First-principles data

Calculations on a C atom (in C8H24MoN4; bonded to 3 H and N; one of 8 alike) of reacted Mo(NMe2)4 (inserted into a surface Si-O bond) on amorphous SiO2 with 4.1 F per nm² (coverage 0.69 per nm²) with PBEsol ΔSCF on r2SCAN+rVV10 geometries (remark: not checked against measurements; one small patch, and a learned potential made the glass; the surface is metastable, as it has a lower form; other products may be lower) yield a C 1s ΔEB vs. gas-phase Mo(NMe2)4 C bonded to 3 H and N of 0.03 eV.

With HSE06 ΔSCF on r2SCAN+rVV10 geometries, we obtain for a C atom (bonded to 3 H and Si; one of 2 alike) of intact adsorbed SiMe2(NMe2)2 on clean (110)-oriented GaAs surface (adsorbed at an areal density of 0.74/nm²) (remark: not checked against measurements) a C 1s photoemission peak shift on the binding-energy scale, taking C coordinated to 3 H and one Si in vapor-phase SiMe2(NMe2)2 as zero of -0.02 eV.

Calculations on a C atom (in C2H6GaO; bonded to 2 H, C and Ga) of the adsorbed product of the step O-GaEt2* + H2O → O-GaEt(OH)* + C2H6 (earlier: GaEt3 binds at O-H and loses Et as C2H6) on amorphous InGaZnO4 with 6.9 OH per nm² (coverage 0.86 per nm²) with r2SCAN ΔSCF on r2SCAN+rVV10 geometries (remark: not checked against measurements; one small patch, and a learned potential made the glass; the surface is metastable, as it has a lower form; the product may have lower forms) yield a C 1s chemical shift relative to C bonded to 2 H, C and Ga in gas-phase Ga(C2H5)3 of -0.68 eV and an initial-state part of the C 1s binding-energy shift relative to C bonded to 2 H, C and Ga in gaseous triethylgallium of 0.15 eV.

Calculations on a C atom (bonded to 3 C at 1.56 to 1.57 Å; 0.5 Å from the defect's centre; 6.5 Å into the 4H-SiC from the interface) at a Si vacancy (charge +1; spin moment 1 μB; 6.8 Å into the 4H-SiC from the interface) in a stack of SiO2-covered 4H-SiC(11-20) with r2SCAN ΔSCF on HSE06 geometries (remark: atoms' shifts narrowly missed their lab check; one small model of the interface; the mean of any spin-split line; atoms move off their sites) yield a C 1s binding energy shift with respect to the average in the interior of defect-free 4H-SiC of 2.53 eV.

With PBEsol ΔSCF on r2SCAN+rVV10 geometries, we obtain for a C atom (in CH3O2; bonded to 2 H and 2 O) of reacted HCOOH (turned into CH3O2 (with H from the slab, on Si)) on Si(110) slab with every first-layer Si singly terminated by H (adsorbed at an areal density of 0.80/nm²) (remark: not checked against measurements; other products may be lower) a C 1s XPS chemical shift with respect to C bound to H and 2 O in gas-phase HCOOH of -3.09 eV.

With HSE06 ΔSCF on r2SCAN+rVV10 geometries, we obtain for a C atom (bonded to 2 H and 2 F) of intact adsorbed CH2F2 on amorphous HfO2 surface at a coverage of 6.7 OH per nm² (adsorbed at an areal density of 0.84/nm²) (remark: not checked against measurements; one small patch, and a learned potential made the glass; less sure, as electrons probably drifted into a level that the hole pulls down) a chemical shift of the carbon 1s binding energy relative to C with 2 H and 2 F neighbours in CH2F2 vapour of -1.37 eV.

Calculations on a C atom (in C5H14NOSn; bonded to 3 H and N; one of 2 alike) of the adsorbed product of the step O-Sn(iPr)(NMe2)2* + H2O → O-Sn(iPr)(NMe2)(OH)* + HNMe2 (earlier: Sn(iPr)(NMe2)3 binds at O-H and loses NMe2 as HNMe2) on hydroxylated wurtzite ZnO(0001) (5.6 bridging OH/nm²) (adsorbed at an areal density of 0.92/nm²) with r2SCAN ΔSCF on r2SCAN+rVV10 geometries (remark: not checked against measurements; the slab has an unscreened polarization field; the product may have lower forms) yield a core-level C 1s binding-energy shift (relative to C bonded to 3 H and N in gaseous Sn(iPr)(NMe2)3) of -2.20 eV, an initial-state part of the C 1s shift (relative to C bonded to 3 H and N in gaseous Sn(iPr)(NMe2)3) of -1.02 eV and a final-state (screening) part of the C 1s shift (relative to C bonded to 3 H and N in gaseous Sn(iPr)(NMe2)3) of -1.18 eV.

Calculations on a C atom (bonded to H, 2 C and Co; C-C 1.40 to 1.44 Å, C-Co 2.15 Å; one of 4 alike) of intact adsorbed CoCp2 on pristine Ir(111) (adsorbed at an areal density of 0.98/nm²) with r2SCAN ΔSCF on r2SCAN+rVV10 geometries (remark: not checked against measurements; partly dissociated, with a bond stretched by over 18%; may be in another magnetic state) yield a shift in C 1s core ionisation energy (binding energy plus adsorbate-free surface work function) relative to carbon attached to 4 H in CH4 gas of -1.12 eV, a carbon 1s chemical shift (initial-state part, relative to carbon bonded to 4 H in CH4 vapour, after adding the work function of the surface without adsorbates) of 2.93 eV and a final-state (FS) term of the C 1s CLS (ref. C bound to 4 H in CH4 gas, adsorbate-free surface WF added) of -4.05 eV.

With RPBE ΔSCF on r2SCAN+rVV10 geometries, we obtain for a C atom (in C5H5; bonded to H and 2 C, and to 2 Mo of the surface; one of 4 alike) of the adsorbed product of the step CoCp2 → Co(C5H5)* + C5H5* on bare Mo(110) (coverage 0.89 per nm²) (remark: not checked against measurements; the product may have lower forms) a shift in C 1s core ionisation energy (binding energy plus adsorbate-free surface work function) relative to carbon attached to 4 H in CH4 gas of -2.10 eV.

With PBEsol ΔSCF on r2SCAN+rVV10 geometries, we obtain for a C atom (bonded to 2 H and 2 C, and to Ru of the surface) of intact adsorbed CpH on pristine Ru(0001) (adsorbed at an areal density of 0.99/nm²) (remark: not checked against measurements) a core-level C 1s binding-energy shift (relative to C bonded to 2 H and 2 C in gaseous CpH, after adding the adsorbate-free surface's work function) of -1.04 eV.

With r2SCAN ΔSCF on r2SCAN+rVV10 geometries, we obtain for a C atom (bonded to H, 2 C and Zr) of intact adsorbed ZrCp(NMe2)3 on bare β-Si3N4 (0001) surface (adsorbed at an areal density of 0.67/nm²) (remark: not checked against measurements; the surface is metastable, as it has a lower form; partly dissociated, with a bond stretched by over 18%) a C 1s binding energy shift with respect to C bonded to H, 2 C and Zr in the free CpZr(NMe2)3 molecule of -0.63 eV, an initial-state part of the C 1s shift (relative to C bonded to H, 2 C and Zr in gaseous ZrCp(NMe2)3) of 0.45 eV and a final-state (screening) part of the C 1s shift (relative to C bonded to H, 2 C and Zr in gaseous ZrCp(NMe2)3) of -1.08 eV.

Calculations on Al on C's site next to N on C's site in C (Fd-3m) (charge -2, atom: C with 3 C at 1.51 to 1.52 Å and 1 Al at 1.87 Å, 1.9 Å from the defect) with HSE06 ΔSCF on r2SCAN geometries (remark: such values missed their lab check; one k-point can split like atoms by about 0.3 eV) yield a C 1s core-level shift (CLS) referenced to the ideal bulk crystal of -3.92 eV.

Calculations on a C atom (bonded to 3 H and S) of intact adsorbed MeSH on distorted form of the adsorbate-free c-TaN(100) surface (adsorbed at an areal density of 0.65/nm²) with PBEsol ΔSCF on r2SCAN+rVV10 geometries (remark: not checked against measurements; the thin slab distorts; the surface is metastable, as it has a lower form; the slab is probably too thin, so it may be 0.4 eV off) yield a core-level C 1s binding-energy shift (relative to C bonded to 3 H and S in gaseous MeSH, after adding the adsorbate-free surface's work function) of -2.08 eV.

Calculations on a C atom (in CH3Al; bonded to 3 H and Al) of the adsorbed product of the step AlMe2* → AlMe* + Me* (earlier: AlMe3 monomer dissociates at its bond to Me) on pristine Cu(111) (adsorbed at an areal density of 1.14/nm²) with r2SCAN ΔSCF on r2SCAN+rVV10 geometries (remark: not checked against measurements; the product may have lower forms; the hole is probably overscreened in this small cell) yield a C 1s CLS (reference: C bonded to 3 H and Al in TMAl gas, WF of the adsorbate-free surface added) of -0.76 eV and a final-state (screening) part of the C 1s shift (relative to C bonded to 3 H and Al in gaseous AlMe3, after adding the adsorbate-free surface's work function) of -2.07 eV.

Calculations on a C atom (bonded to 2 H, N and C; C-N 1.51 Å, C-C 1.52 Å) of intact adsorbed Hf(NEtMe)4 on clean (10-10)-oriented AlN surface (adsorbed at an areal density of 0.59/nm²) with r2SCAN ΔSCF on r2SCAN+rVV10 geometries (remark: not checked against measurements; partly dissociated, with a bond stretched by over 18%; at best metastable, as a reacted form is lower) yield a C 1s binding energy shift relative to C bonded to 2 H, N and C in gas-phase Hf(NEtMe)4 of -0.59 eV, a C 1s initial-state shift vs. C bonded to 2 H, N and C in gas-phase Hf(NEtMe)4 of 0.56 eV and a final-state effect on the C 1s core-level binding-energy shift relative to C bonded to 2 H, N and C in gas-phase tetrakis(ethylmethylamido)hafnium (TEMAH) of -1.15 eV.

Calculations on a C atom (bonded to H, C and 2 Co, and to Ti of the surface) of intact adsorbed dicobalt hexacarbonyl tert-butylacetylene on bare C54-TiSi2(001) (coverage 0.64 per nm²) with PBEsol ΔSCF on r2SCAN+rVV10 geometries (remark: not checked against measurements; the thin slab distorts; the surface is metastable, as it has a lower form; partly dissociated, with a bond stretched by over 18%) yield a core-level C 1s binding-energy shift (relative to C bonded to H, C and 2 Co in gaseous CCTBA, after adding the adsorbate-free surface's work function) of -2.79 eV.

With HSE06 ΔSCF on r2SCAN+rVV10 geometries, we obtain for a C atom (bonded to 2 H, N and C; one of 4 alike) of intact adsorbed SiH2(NEt2)2 on bare monoclinic ZrO2(-111) (coverage 0.75 per nm²) (remark: not checked against measurements) a core-level C 1s binding-energy shift relative to C bonded to 2 H, N and C in gaseous SiH2(NEt2)2 of -0.60 eV.

With PBEsol ΔSCF on r2SCAN+rVV10 geometries, we obtain for a C atom (bonded to H and 2 C; one of 5 alike) of intact adsorbed aniline on bare amorphous Al2O3 substrate (adsorbed at an areal density of 0.90/nm²) (remark: not checked against measurements; one small patch, and a learned potential made the glass) a C 1s core-level shift (CLS) vs. C bonded to H and 2 C in gas-phase aniline, averaged over 5 such atoms of 0.85 eV.

With HSE06 ΔSCF on r2SCAN+rVV10 geometries, we obtain for a C atom (bonded to H and 2 C, and to Cu of the surface) of intact adsorbed hexafluoroacetylacetone (enol) on clean (111)-oriented Cu2O surface (adsorbed at an areal density of 0.81/nm²) (remark: not checked against measurements; another termination may be more stable; the surface is metastable, as it has a lower form; includes a rearrangement of the slab; at best metastable, as a reacted form is lower) a C 1s XPS chemical shift with respect to gaseous hfacH (C bonded to H and 2 C) of -2.18 eV.

With PBEsol ΔSCF on r2SCAN+rVV10 geometries, we obtain for a C atom (in C8H20N2OTa; bonded to 3 H and C; one of 5 alike) of the adsorbed product of the step O-Ta(NtBu)(NEt2)2* + H2O → O-Ta(NtBu)(NEt2)(OH)* + HNEt2 (earlier: Ta(NtBu)(NEt2)3 binds at O-H and loses NEt2 as HNEt2) on hydroxyl-terminated hexagonal La2O3(0001) with a surface OH density of 10.0 nm⁻² (adsorbed at an areal density of 0.83/nm²) (remark: not checked against measurements; one of several forms of this termination; the surface is metastable, as it has a lower form; the product may have lower forms; a little less sure, as it converged slowly) a core-level C 1s binding-energy shift (relative to C bonded to 3 H and C in gaseous Ta(NtBu)(NEt2)3, C-C 1.53 Å) of -1.39 eV.